bare (110) face of tungsten, reaction CH3S* + H2O → MeSH + OH* at a full inhibitor layer of methanethiol (bound by MeSH → CH3S* + ½ H2; 8.1 per nm²), 1.48 nm² cell, gas at 10 Pa by transition-state theory on rev-vdW-DF2//r²SCAN+rVV10 (remark: r2SCAN+rVV10 missed its lab check on layers' densities and losses; a higher saddle may lie on the way; other bonds change too; the loss may only thin the layer) -> log10 of the net rate per site in s⁻¹, ignoring competing reactions (150 °C) -14.0, log10 of the net rate per site in s⁻¹, ignoring competing reactions (250 °C) -11.2, log10 of the net rate per site in s⁻¹, ignoring competing reactions (350 °C) -9.3, log10 of the net rate per site in s⁻¹, ignoring competing reactions (450 °C) -8.0
bare TiN(100), reaction C5HF6O2* + H2 → Hhfac + H* at a full inhibitor layer of hexafluoroacetylacetone (enol) (bound by Hhfac → C5HO2F6* + ½ H2; 2.8 per nm²), 1.78 nm² cell by r²SCAN+rVV10 (remark: this method missed its lab check on layers' densities and losses; its electronic state is in doubt; other bonds change too) -> reaction energy (from the separated reactants to the separated products) 2.77 eV
amorphous HfO<sub>2</sub> with 6.7 OH/nm², reaction O-[C4H12NSi]* + MoO2Cl2 → O-MoO2Cl* + [C4H12NSi]Cl at a full inhibitor layer of bis(dimethylamino)dimethylsilane (bound by SiMe2(NMe2)2 + H* → SiC4H12N* + C2H7N; 1.7 per nm²), less one molecule per cell,, 1.19 nm² cell, gas at 10 Pa by transition-state theory on r²SCAN+rVV10 (remark: not checked against measurements; one patch of a glass that a learned potential made; with estimated vibrations) -> log10 of the net rate per site in s⁻¹, ignoring competing reactions (250 °C) -5.3, log10 of the net rate per site in s⁻¹, ignoring competing reactions (400 °C) -3.8, log10 of the net rate per site in s⁻¹, ignoring competing reactions (550 °C) -3.3
O-precovered Mo(110) (θ = 0.5 ML, threefold hollows, 2×1 structure), reaction Ru(EtCp)2 → C14H17Ru* + H* (by C-H scission, on the surface's metal atoms; Ru(EtCp)2 = bis(ethylcyclopentadienyl)ruthenium) at a full inhibitor layer of butanethiol (bound by BuSH → C4H9S* + ½ H2; 5.0 per nm²), 1.82 nm² cell by r²SCAN+rVV10 (remark: not checked against measurements; a structure isn't fully relaxed; from a constrained structure, not a true saddle) -> transition-state energy (relative to the separated reactants) 3.26 eV, activation barrier (from the adsorbed state) 4.09 eV, shift of the transition-state energy by the inhibitor (inhibited less uninhibited surface, each at its best site) 3.69 eV
bare (0001) face of ruthenium, reaction Ru(tmm)(CO)3 → Ru(tmm)(CO)2* + CO* (Ru(tmm)(CO)3 = tricarbonyl(trimethylenemethane)ruthenium) at a full inhibitor layer of imidazole (bound by imidazole → C3H3N2* + ½ H2; 4.4 per nm²), 1.57 nm² cell by optB88-vdW//r²SCAN+rVV10 (remark: not checked against measurements; a spectator ligand has slipped on or left its metal; the inhibitors move aside, over an unknown barrier) -> transition-state energy (relative to the separated reactants) 1.61 eV, activation barrier (from the adsorbed state) 2.39 eV, shift of the transition-state energy by the inhibitor (inhibited less uninhibited surface, each at its best site) 4.76 eV
Si<sub>0.5</sub>Ge<sub>0.5</sub>(100)-(2×1) slab with one H adsorbed on each atom of the surface dimers, reaction Si-H* + GeCl4 → Si-Cl* + GeHCl3, 1.22 nm² cell by HSE06-D3(BJ)//r²SCAN+rVV10 (remark: r2SCAN+rVV10 missed its lab check on barriers; one random arrangement of the alloy) -> activation barrier (from the adsorbed state) 1.33 eV, transition-state energy (relative to the separated reactants) 0.81 eV
methylated amorphous SiO<sub>2</sub> with 2.8 Si-CH<sub>3</sub>/nm² and 1.4 OH/nm² (model of SiOCH), reaction C2H3O2* + HCl → AcOH + Cl* at a full inhibitor layer of acetic acid (bound by AcOH + OH* → C2H3O2* + H2O; 0.7 per nm²), 1.45 nm² cell, gas at 10 Pa by transition-state theory on rev-vdW-DF2//r²SCAN+rVV10 (remark: r2SCAN+rVV10 missed its lab check on layers' densities and losses; a higher saddle may lie on the way; one patch of a glass that a learned potential made; the saddle covers only part of the step; the slab may have a lower form) -> log10 of the net rate per site in s⁻¹, ignoring competing reactions (150 °C) -4.7, log10 of the net rate per site in s⁻¹, ignoring competing reactions (250 °C) -3.8, log10 of the net rate per site in s⁻¹, ignoring competing reactions (350 °C) -3.1, log10 of the net rate per site in s⁻¹, ignoring competing reactions (450 °C) -2.6
bare Cu(111), reaction MoO2Cl2 → MoO2Cl* + Cl* at a full inhibitor layer of acetic acid (bound by AcOH → C2H3O2* + ½ H2; 6.7 per nm²), less one molecule per cell,, 1.48 nm² cell, gas at 10 Pa by transition-state theory on rev-vdW-DF2//r²SCAN+rVV10 (remark: not checked against measurements; from a constrained structure, not a true saddle; the inhibitors move aside, over an unknown barrier; the top is only an upper limit; the top may be a constrained point on the way into the layer; with estimated vibrations) -> log10 of the reverse rate constant in s⁻¹ (400 °C) 7.3
amorphous Al<sub>2</sub>O<sub>3</sub> with 7.2 OH/nm², reaction O-H* + MoO2(acac)2 → O-MoO2(acac)* + Hacac (MoO2(acac)2 = bis(acetylacetonato)dioxomolybdenum) at a full inhibitor layer of aniline (bound by aniline + OH* → C6H6N* + H2O; 4.5 per nm²), 1.11 nm² cell by optB88-vdW//r²SCAN+rVV10 (remark: not checked against measurements; a surface atom is drawn up, over an unknown barrier; from a constrained structure, not a true saddle; one patch of a glass that a learned potential made; the slab has a lower form) -> transition-state energy (relative to the separated reactants) 4.27 eV
amorphous WO3 with 4.1 OH per nm² (a model of tungsten's native oxide), reaction C4H10O3P* + H* → C4H10 + HO3P* at a full inhibitor layer of butylphosphonic acid (bound by BuPO3H2 + OH* → PC4H10O3* + H2O; 1.4 per nm²), 1.46 nm² cell by ωB97M-V//r²SCAN+rVV10 (remark: r2SCAN+rVV10 missed its lab check on layers' densities and losses; one patch of a glass that a learned potential made; other bonds change too) -> reaction energy (to the adsorbed products) 0.75 eV, reaction energy (to the separated products) 1.19 eV, desorption energy of the gaseous product 0.43 eV